Relaxed structures from a DFT study of Hg on Zn's site at the threading screw (c-type) dislocation in ZnO (P63mc)

They can include metastable forms and reference structures, such as a clean host or a free molecule. Learned potentials proposed many of the starting structures, and made any amorphous part.

The defect in the dipole's cell (HgO336Zn335, charge -2), relaxed in r2SCAN:
672
Lattice="17.7143 -19.567 2.6031 20.9673 19.567 -2.603 0 0 10.4225" pbc="T T T"
O 27.659 12.104 -1.48
O 18.046 12.121 -1.413
O 16.447 14.915 -1.442
O 21.238 12.132 -1.271
O 24.454 12.128 -1.292
O 19.632 14.966 -1.196
Zn 14.752 10.279 -1.07
O 22.856 14.949 -1.116
Zn 27.711 10.216 -0.903
Zn 16.37 13.047 -0.897
O 21.249 17.765 -0.887
Zn 26.08 7.434 -0.76
Zn 16.381 7.503 -0.841
Zn 17.994 10.264 -0.795
Zn 19.594 7.456 -0.651
Zn 24.465 10.246 -0.706
Zn 21.22 10.259 -0.671
Zn 26.1 13.03 -0.698
Zn 19.601 13.074 -0.669
Zn 17.965 4.669 -0.553
Zn 22.837 7.456 -0.62
Zn 22.846 13.048 -0.601
Zn 17.955 15.889 -0.627
Zn 24.454 4.661 -0.495
Zn 21.202 4.672 -0.448
Zn 21.22 15.846 -0.44
Zn 19.582 1.894 -0.201
Zn 22.799 1.892 -0.188
O 5.142 4.656 -0.114
Zn 34.047 0.88 0.032
Zn 17.913 -0.888 0.129
Zn 21.162 -0.893 0.127
Zn 1.903 0.894 0.064
Zn 5.133 0.886 0.09
Zn 37.35 0.884 0.055
O 34.059 4.691 0.113
O 8.306 4.785 0.094
Zn 14.577 -0.886 0.212
Zn 24.381 -0.876 0.179
Zn 8.323 0.842 0.201
O 9.766 2.14 0.188
Zn 27.602 -0.85 0.283
O 9.989 7.472 0.431
Zn 16.336 -3.668 0.541
Zn 6.735 3.666 0.502
O 11.458 -4.665 0.633
Zn 26.069 -3.649 0.566
O 30.748 4.61 0.641
O 11.641 4.661 0.622
O 11.595 10.272 0.572
O 30.957 -4.621 0.653
Zn 11.53 1.544 0.774
Zn 32.499 3.606 0.79
O 13.208 7.478 0.8
Zn 27.631 -6.534 0.95
Zn 13.126 -3.601 0.876
Zn 9.825 3.936 0.942
Zn 8.281 6.591 0.867
O 29.235 7.43 0.918
O 14.809 10.282 0.912
Zn 29.232 -3.7 0.979
O 32.731 -1.856 1.046
O 8.29 -4.633 1.103
O 13.432 2.007 1.103
O 16.414 7.477 1.137
O 27.638 10.231 1.075
O 16.426 13.085 1.078
O 9.963 -1.731 1.219
O 14.818 4.706 1.163
O 27.563 4.655 1.179
Zn 11.534 6.544 1.233
O 26.002 7.454 1.214
O 18.023 10.275 1.181
Zn 11.567 -6.523 1.254
Zn 30.869 -6.464 1.291
Zn 30.916 6.438 1.321
O 19.599 7.441 1.327
O 21.22 10.27 1.307
O 24.426 10.274 1.271
O 19.633 13.1 1.31
O 26.054 13.08 1.284
Zn 9.954 -9.356 1.382
O 5.115 -4.628 1.408
O 17.969 4.617 1.427
O 22.81 7.447 1.36
Zn 13.138 9.361 1.389
O 22.839 13.083 1.377
O 18.046 15.931 1.356
Zn 9.978 -3.71 1.523
O 29.022 1.839 1.54
O 21.184 4.625 1.532
O 24.406 4.624 1.486
Zn 29.308 9.283 1.545
Zn 14.744 12.166 1.524
O 21.251 15.891 1.538
Zn 8.357 -6.534 1.625
Zn 32.444 -3.657 1.592
O 6.728 -1.823 1.585
O 35.732 -1.749 1.583
O 3.518 -1.816 1.726
O 16.323 1.774 1.696
O 25.936 1.812 1.686
Zn 13.133 3.838 1.681
Zn 29.27 3.78 1.688
Zn 27.672 6.529 1.73
Zn 14.744 6.602 1.674
Zn 16.361 9.367 1.707
Zn 16.366 14.958 1.738
O 19.548 1.813 1.78
O 22.765 1.817 1.794
Zn 26.06 9.315 1.818
Zn 17.983 12.147 1.816
Zn 27.675 12.063 1.76
Zn 17.958 6.531 1.923
Zn 19.593 9.33 1.898
Zn 22.83 9.329 1.941
Zn 24.457 12.123 1.94
Zn 6.767 -3.754 2.013
O 1.911 0.979 2.044
O 37.339 1.002 2.036
Zn 16.315 3.73 2.024
Zn 21.202 6.532 2.033
Zn 24.444 6.526 1.981
Zn 21.213 12.132 1.96
Zn 19.589 14.941 2.035
O 17.904 -0.991 2.112
O 21.176 -0.979 2.111
O 5.161 0.977 2.077
O 33.999 1.115 2.075
Zn 26.077 3.736 2.097
Zn 22.844 14.911 2.114
Zn 3.512 -3.74 2.164
O 14.548 -1.045 2.242
O 24.448 -0.986 2.168
Zn 33.981 -0.897 2.165
O 8.37 1.003 2.2
Zn 19.561 3.742 2.21
Zn 22.812 3.739 2.226
O 27.755 -1.044 2.316
Zn 8.27 -0.934 2.29
Zn 11.067 -0.656 2.271
Zn 30.464 0.588 2.265
Zn 14.603 0.965 2.318
Zn 21.232 17.692 2.347
O 19.61 -14.909 2.412
O 19.564 -3.753 2.389
O 22.817 -3.755 2.411
Zn 5.132 -0.963 2.437
Zn 37.308 -0.94 2.412
Zn 27.504 0.896 2.401
O 16.347 -14.907 2.47
O 16.312 -3.756 2.519
Zn 1.888 -0.951 2.457
Zn 17.929 0.948 2.488
Zn 21.164 0.951 2.526
Zn 24.381 0.954 2.53
O 6.765 3.754 2.493
O 17.974 -12.129 2.612
O 21.219 -12.116 2.598
O 19.589 -9.324 2.643
O 17.961 -6.529 2.622
O 21.198 -6.527 2.572
O 26.069 -3.755 2.557
O 24.428 -12.07 2.729
O 22.819 -9.302 2.683
O 24.449 -6.529 2.675
O 11.541 1.107 2.708
O 14.73 -12.109 2.781
O 16.355 -9.339 2.751
O 14.721 -6.583 2.825
Zn 19.549 -1.831 2.826
Zn 22.81 -1.831 2.849
Zn 3.52 1.827 2.787
Zn 35.7 1.828 2.787
O 32.457 3.914 2.757
O 8.353 6.57 2.844
O 26.071 -9.321 2.875
O 27.687 -6.545 2.928
O 13.078 -3.806 2.863
Zn 16.278 -1.81 2.875
Zn 6.732 1.824 2.916
O 9.953 3.849 2.893
Zn 17.979 -15.885 2.964
Zn 21.217 -15.889 2.977
O 13.095 -9.336 3.011
O 29.316 -3.758 2.974
Zn 26.084 -1.823 2.965
Zn 14.734 -15.906 3.074
O 11.454 -12.137 3.095
Zn 17.966 -4.626 3.14
Zn 21.192 -4.623 3.085
Zn 5.109 4.633 3.107
Zn 16.369 -13.098 3.249
Zn 19.599 -13.088 3.167
Zn 22.815 -13.081 3.23
Zn 19.593 -7.446 3.24
O 11.493 -6.524 3.233
Zn 24.428 -4.616 3.173
O 31.032 -0.981 3.196
Zn 9.822 1.921 3.225
Zn 32.643 2.007 3.202
O 11.598 6.502 3.216
Zn 17.993 -10.283 3.295
Zn 21.204 -10.262 3.269
Zn 22.808 -7.422 3.272
O 30.931 -6.487 3.279
Zn 14.772 -4.689 3.333
Zn 34.158 4.686 3.315
O 30.845 6.488 3.302
Zn 24.404 -10.22 3.396
O 9.882 -9.329 3.36
Zn 16.392 -7.471 3.357
Zn 27.623 -4.63 3.413
Zn 13.192 -1.947 3.43
Zn 29.36 -1.838 3.367
Zn 8.257 4.688 3.402
O 13.203 9.3 3.369
Zn 13.151 -13.083 3.483
Zn 14.771 -10.272 3.473
Zn 26.023 -7.432 3.452
O 9.778 -3.851 3.492
O 29.249 9.295 3.525
O 14.829 12.105 3.501
O 8.26 -6.562 3.604
O 32.568 -3.637 3.575
O 13.128 3.583 3.649
O 29.049 3.944 3.633
O 14.778 6.463 3.648
Zn 27.644 -10.218 3.652
Zn 13.166 -7.479 3.651
O 27.575 6.588 3.707
Zn 9.925 7.465 3.65
O 16.409 9.287 3.683
O 27.641 12.095 3.739
O 16.506 14.887 3.708
Zn 11.549 -10.303 3.784
Zn 29.261 -7.402 3.752
Zn 11.551 -4.646 3.832
O 30.708 1.733 3.789
O 26.014 9.339 3.795
Zn 11.541 10.283 3.806
O 18.052 12.094 3.789
Zn 30.884 -4.597 3.87
Zn 30.909 4.553 3.853
Zn 11.471 4.655 3.877
O 17.988 6.468 3.902
O 19.624 9.287 3.875
O 22.824 9.31 3.92
O 21.24 12.126 3.939
O 24.447 12.148 3.918
Zn 9.955 -7.484 4.019
O 6.7 -3.656 4.003
O 11.352 -1.378 3.99
O 16.353 3.649 4.001
O 21.201 6.484 4.011
O 24.402 6.49 3.962
Zn 13.117 7.46 4.049
O 19.646 14.947 4.015
O 3.493 -3.682 4.143
O 25.99 3.668 4.089
Zn 29.316 7.407 4.126
Zn 14.75 10.26 4.147
O 22.862 14.955 4.094
O 34.178 -0.76 4.161
O 19.566 3.681 4.187
O 22.779 3.68 4.205
Zn 32.419 -1.746 4.283
O 8.204 -0.796 4.27
O 14.585 0.841 4.316
Zn 27.697 10.209 4.316
Zn 16.384 13.036 4.3
O 21.253 17.761 4.328
Zn 8.284 -4.782 4.385
Zn 9.569 -2.159 4.362
O 1.9 -0.891 4.436
O 5.093 -0.882 4.416
O 37.371 -0.875 4.388
O 27.487 0.803 4.373
Zn 12.737 1.732 4.381
Zn 28.874 2.175 4.42
Zn 14.671 4.62 4.354
Zn 16.339 7.446 4.367
Zn 17.979 10.24 4.411
O 17.906 0.893 4.463
O 21.149 0.897 4.503
O 24.359 0.884 4.504
Zn 27.561 4.805 4.513
Zn 26.02 7.496 4.465
Zn 21.206 10.254 4.54
Zn 24.438 10.272 4.51
Zn 26.093 13.045 4.515
Zn 19.598 13.056 4.541
Zn 5.118 -4.665 4.634
Zn 19.572 7.444 4.557
Zn 22.811 7.458 4.592
Zn 22.837 13.056 4.613
Zn 17.973 15.851 4.606
Zn 17.917 4.649 4.661
Zn 24.411 4.66 4.705
O 19.573 -1.872 4.807
O 22.828 -1.877 4.829
Zn 35.674 -1.842 4.791
O 3.579 1.88 4.766
Zn 16.214 1.862 4.823
O 35.849 1.935 4.757
Zn 21.175 4.663 4.763
Zn 21.224 15.843 4.771
O 17.987 -15.799 4.944
Zn 6.698 -1.881 4.91
O 16.334 -1.876 4.862
O 6.859 1.864 4.899
O 21.235 -15.815 4.957
Zn 3.496 -1.887 4.967
O 26.124 -1.877 4.953
Zn 19.524 1.884 5.002
Zn 22.768 1.887 5.036
Zn 25.983 1.884 4.993
O 14.732 -15.774 5.055
O 19.613 -13.031 5.145
O 17.958 -4.646 5.119
O 21.208 -4.646 5.065
O 32.89 2.202 5.123
O 5.177 4.647 5.089
O 16.365 -13.02 5.228
O 22.846 -13.028 5.211
O 21.224 -10.233 5.248
O 19.596 -7.44 5.218
O 24.472 -4.644 5.157
O 10.187 1.886 5.156
O 17.996 -10.252 5.272
O 16.386 -7.483 5.333
O 22.84 -7.428 5.251
O 14.789 -4.781 5.312
Zn 17.963 -0.885 5.334
Zn 21.205 -0.896 5.335
Zn 1.941 0.898 5.274
Zn 5.188 0.888 5.306
Zn 34.269 0.875 5.31
Zn 37.411 0.896 5.263
O 34.168 4.808 5.291
Zn 17.988 -17.73 5.369
O 14.743 -10.219 5.45
O 24.453 -10.221 5.373
O 26.081 -7.447 5.43
O 27.715 -4.667 5.393
O 13.325 -2.139 5.405
Zn 24.467 -0.901 5.363
Zn 14.767 -0.841 5.424
Zn 8.528 0.883 5.404
O 8.424 4.655 5.371
O 13.128 -12.96 5.455
O 29.49 -1.849 5.474
Zn 27.766 -0.871 5.488
Zn 19.605 -14.94 5.645
O 27.703 -10.24 5.631
O 13.104 -7.467 5.634
Zn 19.593 -3.673 5.623
Zn 22.831 -3.677 5.643
Zn 31.094 1.412 5.629
O 10.004 7.455 5.629
Zn 16.375 -14.944 5.71
O 29.335 -7.445 5.734
Zn 16.358 -3.664 5.73
Zn 6.758 3.663 5.734
Zn 18.003 -12.139 5.845
Zn 21.212 -12.116 5.83
O 11.496 -10.266 5.765
Zn 17.996 -6.48 5.849
Zn 21.211 -6.474 5.806
O 11.45 -4.658 5.829
O 31.007 -4.666 5.849
Zn 26.073 -3.661 5.806
O 11.635 4.657 5.848
O 11.595 10.255 5.783
Zn 19.606 -9.3 5.875
Zn 22.814 -9.279 5.921
Zn 24.441 -6.468 5.907
O 30.8 4.625 5.852
Zn 14.796 -12.114 6.008
Zn 24.402 -12.089 5.976
Zn 16.41 -9.338 5.987
O 9.883 -7.476 6.002
Zn 11.558 -1.553 5.983
O 13.198 7.456 6.024
Zn 26.039 -9.292 6.104
Zn 14.812 -6.591 6.076
Zn 29.29 -3.705 6.123
Zn 9.968 3.59 6.082
Zn 32.633 3.867 6.072
Zn 8.338 6.501 6.061
O 29.237 7.454 6.113
O 14.809 10.259 6.123
Zn 13.164 -9.348 6.24
Zn 27.659 -6.48 6.151
Zn 13.266 -3.936 6.156
O 32.683 -1.886 6.247
Zn 11.556 -12.163 6.335
O 9.656 -2.007 6.306
O 14.798 4.623 6.326
O 16.401 7.446 6.343
O 27.654 10.272 6.296
O 16.469 13.003 6.275
Zn 11.557 -6.543 6.436
O 8.269 -4.706 6.36
O 13.122 1.722 6.448
O 29.043 1.93 6.359
O 26.016 7.471 6.442
O 18.033 10.234 6.387
Zn 30.872 -6.483 6.549
O 27.61 4.684 6.48
Zn 11.522 6.514 6.471
Zn 30.91 6.468 6.512
O 19.608 7.43 6.536
O 21.23 10.265 6.519
O 24.435 10.283 6.487
O 19.648 13.086 6.522
O 26.07 13.097 6.495
Zn 9.958 -9.357 6.591
O 5.115 -4.613 6.614
O 17.973 4.622 6.644
O 22.819 7.447 6.571
Zn 13.138 9.343 6.6
O 22.853 13.087 6.591
O 18.063 15.908 6.591
Zn 30.927 -1.106 6.743
Zn 13.109 3.701 6.746
O 21.2 4.622 6.743
O 24.42 4.623 6.685
Zn 14.755 12.15 6.723
O 21.27 15.891 6.749
Zn 32.523 -3.755 6.765
O 35.74 -1.801 6.777
O 16.358 1.82 6.82
Zn 14.733 6.526 6.845
Zn 29.317 9.304 6.753
Zn 8.346 -6.6 6.874
Zn 9.952 -3.84 6.883
O 3.526 -1.808 6.948
O 6.758 -1.774 6.883
Zn 29.322 3.738 6.899
Zn 16.359 9.338 6.909
O 19.566 1.819 6.983
O 22.801 1.818 7.013
O 26.043 1.791 6.96
Zn 27.693 6.574 6.974
Zn 26.077 9.343 7.036
Zn 18.021 12.094 7.033
Zn 16.455 14.83 7.016
Zn 17.96 6.535 7.133
Zn 19.609 9.314 7.112
Zn 6.768 -3.728 7.214
O 37.4 0.992 7.245
Zn 16.318 3.752 7.245
Zn 21.212 6.527 7.244
Zn 24.453 6.525 7.191
Zn 22.842 9.329 7.154
Zn 21.233 12.127 7.173
Zn 24.477 12.136 7.152
Zn 19.622 14.927 7.247
O 18.063 -17.667 7.345
O 17.936 -0.977 7.322
O 21.189 -0.973 7.316
O 24.438 -0.989 7.345
O 31.318 0.696 7.299
O 1.946 0.98 7.256
O 5.201 0.991 7.289
O 34.233 1.019 7.275
Zn 26.084 3.729 7.301
Zn 22.867 14.917 7.327
Zn 3.516 -3.734 7.382
O 14.721 -1.008 7.425
Zn 34.029 -0.927 7.373
O 8.554 1.046 7.435
Zn 19.572 3.745 7.414
Zn 22.83 3.74 7.445
Zn 8.473 -0.963 7.51
O 27.714 -1.004 7.486
Zn 12.024 0.635 7.493
Zn 14.814 0.929 7.518
O 19.636 -14.906 7.624
O 22.824 -3.754 7.622
O 19.579 -3.746 7.603
Zn 37.301 -0.947 7.609
Zn 27.816 0.994 7.577
Zn 21.247 17.696 7.553
O 16.384 -14.889 7.688
O 16.331 -3.753 7.721
Zn 1.889 -0.948 7.672
Zn 5.143 -0.948 7.664
Zn 24.445 0.948 7.721
Zn 17.948 0.963 7.682
Zn 21.187 0.956 7.73
O 6.782 3.754 7.713
O 17.995 -12.12 7.823
O 21.239 -12.122 7.809
O 17.972 -6.529 7.83
O 21.207 -6.531 7.784
O 26.073 -3.754 7.785
O 19.601 -9.325 7.854
O 22.835 -9.321 7.898
O 24.446 -6.534 7.885
O 11.545 -1.127 7.926
O 14.767 -12.063 7.986
O 24.47 -12.125 7.95
O 16.373 -9.324 7.964
Zn 19.573 -1.823 8.043
Zn 3.555 1.835 7.994
O 32.456 3.809 8.013
O 8.367 6.576 8.037
O 26.068 -9.35 8.08
O 14.742 -6.569 8.053
O 27.663 -6.601 8.121
O 29.265 -3.963 8.07
O 13.139 -3.854 8.108
Zn 16.358 -1.824 8.149
Zn 22.817 -1.827 8.061
Zn 6.821 1.808 8.064
Zn 35.789 1.83 8.055
O 10.017 3.799 8.071
Zn 18.003 -15.881 8.179
Zn 21.241 -15.888 8.187
O 13.103 -9.32 8.222
Zn 26.054 -1.798 8.165
Zn 32.577 1.792 8.211
Zn 14.766 -15.895 8.281
O 11.473 -12.113 8.322
Zn 17.985 -4.628 8.341
Zn 21.203 -4.626 8.299
Zn 5.127 4.625 8.33
Zn 19.614 -13.087 8.38
Zn 22.83 -13.094 8.447
O 11.492 -6.503 8.419
Zn 24.427 -4.62 8.392
Zn 16.385 -13.083 8.458
Zn 18.005 -10.279 8.511
Zn 21.213 -10.268 8.482
Zn 19.601 -7.448 8.451
Zn 22.812 -7.436 8.485
O 30.929 -6.508 8.523
Zn 29.063 -2.048 8.533
Zn 13.269 -1.927 8.452
Zn 8.32 4.681 8.538
O 30.833 6.437 8.5
O 11.597 6.517 8.452
Zn 24.416 -10.265 8.604
O 9.886 -9.299 8.573
Zn 16.412 -7.465 8.585
Zn 14.835 -4.69 8.62
O 30.989 -1.71 8.587
Zn 9.904 1.941 8.638
Zn 34.148 4.616 8.566
O 13.207 9.317 8.58
Zn 13.198 -12.998 8.721
Zn 14.786 -10.238 8.693
Zn 26.005 -7.467 8.663
Zn 27.587 -4.703 8.669
O 32.678 -3.888 8.73
O 13.313 3.842 8.715
O 29.254 9.27 8.734
O 14.827 12.122 8.705
O 8.311 -6.467 8.849
O 14.832 6.554 8.826
Zn 27.645 -10.24 8.861
Zn 13.166 -7.461 8.853
O 9.957 -3.592 8.852
O 29.222 3.533 8.915
O 27.641 6.471 8.947
Zn 9.922 7.465 8.871
O 16.424 9.33 8.888
Zn 11.552 -10.274 8.999
Zn 29.251 -7.414 8.964
Zn 11.539 4.639 9.048
O 26.042 9.299 9.011
Zn 11.539 10.277 9.014
Zn 11.616 -4.656 9.084
Zn 30.86 -4.563 9.072
Zn 30.948 4.529 9.08
O 18.006 6.486 9.114
O 19.63 9.299 9.09
O 22.834 9.308 9.131
O 6.735 -3.651 9.192
O 11.74 1.362 9.208
O 16.391 3.653 9.235
O 21.217 6.492 9.222
O 24.423 6.485 9.168
Zn 13.136 7.474 9.24
Zn 9.973 -7.458 9.253
O 26.01 3.669 9.279
O 3.52 -3.68 9.36
O 34.179 -0.825 9.357
O 19.597 3.685 9.393
O 22.807 3.692 9.422
Zn 29.337 7.393 9.365
O 8.492 -0.839 9.509
O 14.89 0.791 9.497
Zn 6.749 -7.446 9.569
Zn 8.41 -4.624 9.553
Zn 32.655 -2.095 9.55
Zn 10.327 -1.736 9.576
O 5.175 -0.892 9.64
O 37.378 -0.881 9.588
O 27.61 0.854 9.59
Zn 13.521 2.15 9.583
Zn 27.71 4.618 9.63
Zn 14.802 4.777 9.611
O 1.925 -0.896 9.65
O 17.996 0.881 9.661
O 21.183 0.894 9.708
O 24.381 0.884 9.697
Zn 5.163 -4.645 9.847
Zn 6.861 -1.861 10.011
O 19.531 -1.874 10.023
O 22.776 -1.88 10.041
Zn 35.697 -1.846 10.024
O 3.534 1.88 9.974
Zn 29.24 1.871 9.989
O 35.732 1.883 10.036
O 16.247 -1.867 10.133
O 25.984 -1.866 10.145
O 6.763 1.88 10.051
Zn 16.387 1.881 10.147
Zn 26.032 1.878 10.116
O 32.538 2.013 10.14
O 17.999 -15.798 10.16
O 21.248 -15.807 10.166
Zn 3.546 -1.878 10.166
O 14.744 -15.786 10.271
O 17.925 -4.645 10.323
O 21.187 -4.648 10.277
Hg 30.806 -0.208 10.315
O 16.36 -13.014 10.438
O 19.608 -13.023 10.358
O 22.843 -13.035 10.425
O 19.577 -7.436 10.431
O 24.45 -4.65 10.371
O 28.974 -2.105 10.44
O 12.927 -1.893 10.382
O 17.975 -10.235 10.488
O 21.214 -10.232 10.46
O 22.826 -7.431 10.463
Zn 18.031 -17.729 10.586
O 24.441 -10.233 10.579
O 26.052 -7.479 10.641
O 16.339 -7.445 10.56
O 14.675 -4.663 10.589
O 27.66 -4.741 10.641
O 13.122 -13.016 10.692
O 14.729 -10.23 10.669
O 27.698 -10.243 10.844
O 13.085 -7.466 10.833
Zn 19.571 -3.679 10.832
Zn 16.383 -14.935 10.911
Zn 19.617 -14.933 10.856
O 29.326 -7.454 10.948
Zn 22.815 -3.68 10.852
Zn 21.213 -12.116 11.042
O 11.489 -10.282 10.978
Zn 21.199 -6.477 11.017
Zn 17.996 -12.127 11.056
Zn 19.597 -9.297 11.087
Zn 22.809 -9.283 11.127
Zn 17.978 -6.477 11.067
Zn 24.432 -6.47 11.116
Zn 14.784 -12.126 11.228
Zn 24.411 -12.105 11.175
Zn 16.385 -9.313 11.198
O 9.892 -7.471 11.228
Zn 26.024 -9.316 11.318
Zn 14.752 -6.512 11.273
Zn 11.544 -12.183 11.536
Zn 13.153 -9.341 11.453
O 18.012 -17.68 12.565
